r²SCAN+rVV10 run on borophosphosilicate glass with three B and two P to 14 Si (modelled as Si28B6P4O75), reaction B-O + H2S → B-SH + H-O of one molecule with one B-O bond, at one 1.36 Å bond picked as typical, with the attacked B bonded to 3 O, and the leaving O to 1 B and 1 Si at an angle of 137° to the bond (remark: the glass is a bond-switching model; the attacked bond doesn't fully break) finished: zero-point energy (ZPE) contribution to the transition state energy, referenced to the isolated molecule and the empty glass = 0.00 eV, zero-point energy correction to the reaction energy (relative to the free gas and the empty glass) = 0.14 eV
r²SCAN+rVV10 run on amorphous MgSiO3, reaction Mg-O + H2 → Mg-H + H-O of one molecule with one Mg-O bond, at one 2.03 Å bond picked as typical, with the attacked Mg bonded to 5 O, and the leaving O to 1 Si and 2 Mg at angles of 121° and 124° to the bond (remark: a learned potential made the glass; other bonds change too) finished: zero-point energy (ZPE) contribution to the transition state energy, referenced to the isolated molecule and the empty glass = 0.19 eV, zero-point energy correction to the reaction energy (relative to the free gas and the empty glass) = 0.21 eV
r²SCAN+rVV10 run on ZrSiO₄ with an amorphous structure, reaction Zr-O + NH3 → Zr-NH2 + H-O of one molecule with one Zr-O bond, at one 1.99 Å bond picked as typical, with the attacked Zr bonded to 6 O, and the leaving O to 3 Zr at angles of 107° and 119° to the bond (remark: a learned potential made the glass; other bonds change too; the attacked bond doesn't fully break) finished: zero-point energy (ZPE) contribution to the transition state energy, referenced to the isolated molecule and the empty glass = 0.01 eV, zero-point energy correction to the reaction energy (relative to the free gas and the empty glass) = 0.14 eV
r²SCAN+rVV10 run on β-Si₃N₄(0001) with a mixed termination of 6.0 OH nm⁻² and 6.0 NH nm⁻², etch step (*N)2(*NH)Si(OH) + HF(g) + NH3(g) → (*N)(*NH)SiF(OH) + *NH + NH3(g) (HF breaking the Si-N back bond (to *N), with NH3 as the proton's relay), 1.50 nm² cell (remark: the saddle covers only a later part of the step; the surface is metastable, as it has a lower form) finished: zero-point energy correction to the TS energy with respect to the isolated reactants = 0.11 eV